r²SCAN+rVV10 shifted to the HSE06 gap predicts that BaNdAgTe2Se [Cmcm] has a refractive index at long wavelengths of 2.78, an electronic permittivity of 7.71, a refractive index at 589 nm of 3.17, a birefringence at long wavelengths of 0.081, a birefringence at 589 nm of 0.185 and an onset of direct absorption at 1 per μm of 1.93 eV.

r²SCAN+rVV10 shifted to the HSE06 gap predicts that C₁₂H₈BrFO [Cc, No. 9] has a refractive index at long wavelengths of 1.80, an electronic permittivity of 3.23, a refractive index at 589 nm of 1.85, a birefringence at long wavelengths of 0.201, a birefringence at 589 nm of 0.225 and a Abbe number of 22.

r²SCAN+rVV10 shifted to the HSE06 gap predicts that CsKTl2Te2 [P-3m1] has a refractive index at long wavelengths of 2.79, an electronic permittivity of 7.76, a refractive index at 589 nm of 3.39, a birefringence at long wavelengths of 0.166, a birefringence at 589 nm of 0.242 and an onset of direct absorption at 1 per μm of 2.28 eV.

r²SCAN shifted to the HSE06 gap predicts that alpha-CuNaO₄P has a refractive index at long wavelengths of 1.67, an electronic permittivity of 2.80, a refractive index at 589 nm of 1.71, a birefringence at long wavelengths of 0.046, a birefringence at 589 nm of 0.053 and a Abbe number of 28.